Cs$_{3}$IBr$_{2}$ in #187 by r2SCAN meta-GGA → hole effective mass (harmonic mean over directions) 2.557 m_e